Ba₂HfSnO₆ (space group Fm3̄m) by r2SCAN -> electronic part of the relative permittivity (ε_el) 4.21, ionic dielectric constant 18.3, optical index n 2.05, birefringence Δn 0.000, sub-bandgap reflectance 0.119, clamped-ion polarisability 17.7 Å³ per formula unit
Mg₃PdO₂(BO₃)₂ (space group C2/m) by r2SCAN -> electronic part of the relative permittivity (ε_el) 4.61, ionic dielectric constant 4.49, optical index n 2.15, birefringence Δn 0.352, sub-bandgap reflectance 0.133, clamped-ion polarisability 17.6 Å³ per formula unit
CaTe₂O₅ (space group P2₁/c) by r2SCAN -> electronic part of the relative permittivity (ε_el) 3.55, ionic dielectric constant 9.04, optical index n 1.88, birefringence Δn 0.167, sub-bandgap reflectance 0.094, clamped-ion polarisability 15.0 Å³ per formula unit
CrAsO4 (space group Pnma) by HSE06 -> electronic part of the relative permittivity (ε_el) 3.85, optical index n 1.96, birefringence Δn 0.020, sub-bandgap reflectance 0.106, clamped-ion polarisability 7.85 Å³ per formula unit
CsH₂F₃ (space group P2₁2₁2₁) by r2SCAN -> electronic part of the relative permittivity (ε_el) 1.93, ionic dielectric constant 3.78, optical index n 1.39, birefringence Δn 0.002, sub-bandgap reflectance 0.026, clamped-ion polarisability 5.36 Å³ per formula unit
SrNbO2N (space group Ima2) by r2SCAN (remark: has imaginary modes) -> electronic part of the relative permittivity (ε_el) 8.19, optical index n 2.86, birefringence Δn 1.036, sub-bandgap reflectance 0.233, clamped-ion polarisability 11.1 Å³ per formula unit, highest polar LO phonon frequency 976 cm^-1
La3Ga5HfO14 (space group P321) by HSE06 -> electronic part of the relative permittivity (ε_el) 3.63, optical index n 1.90, birefringence Δn 0.023, sub-bandgap reflectance 0.097, clamped-ion polarisability 34.3 Å³ per formula unit
2H-MoSeS (space group P6₃mc) by r²SCAN and r²SCAN+rVV10 -> electronic part of the relative permittivity (ε_el) 12.4, ionic dielectric constant 0.24, optical index n 3.53, birefringence Δn 1.414, sub-bandgap reflectance 0.312, clamped-ion polarisability 10.9 Å³ per formula unit
AuAlSe₂ (space group Ibam) by HSE06 -> electronic part of the relative permittivity (ε_el) 6.47, optical index n 2.54, birefringence Δn 0.329, sub-bandgap reflectance 0.190, clamped-ion polarisability 14.8 Å³ per formula unit
SbB₂O₄F (space group P3₂) by HSE06 -> electronic part of the relative permittivity (ε_el) 3.39, optical index n 1.84, birefringence Δn 0.057, sub-bandgap reflectance 0.088, clamped-ion polarisability 8.95 Å³ per formula unit
ZnIrF6 (space group P-31c) by HSE06 -> electronic part of the relative permittivity (ε_el) 2.68, optical index n 1.64, birefringence Δn 0.033, sub-bandgap reflectance 0.058, clamped-ion polarisability 8.40 Å³ per formula unit
Bi₃InS₆ (space group Cmc2₁) by r²SCAN and r²SCAN+rVV10 -> electronic part of the relative permittivity (ε_el) 11.2, ionic dielectric constant 77.6, optical index n 3.35, birefringence Δn 0.089, sub-bandgap reflectance 0.292, clamped-ion polarisability 46.5 Å³ per formula unit
Ba₄SnF₁₀ (space group I4/m) by HSE06 -> electronic part of the relative permittivity (ε_el) 2.41, optical index n 1.55, birefringence Δn 0.002, sub-bandgap reflectance 0.047, clamped-ion polarisability 21.9 Å³ per formula unit
BaPd₂S₄ (space group P2₁/m) by r2SCAN -> electronic part of the relative permittivity (ε_el) 8.98, ionic dielectric constant 5.42, optical index n 3.00, birefringence Δn 0.426, sub-bandgap reflectance 0.250, clamped-ion polarisability 27.3 Å³ per formula unit
ZnBeSe₂ (space group Pna2₁) by HSE06 -> electronic part of the relative permittivity (ε_el) 5.81, optical index n 2.41, birefringence Δn 0.035, sub-bandgap reflectance 0.171, clamped-ion polarisability 11.6 Å³ per formula unit
Cu3VSe2S2 (space group Cmm2) by r2SCAN -> electronic part of the relative permittivity (ε_el) 7.31, ionic dielectric constant 0.38, optical index n 2.70, birefringence Δn 0.039, sub-bandgap reflectance 0.212, clamped-ion polarisability 26.6 Å³ per formula unit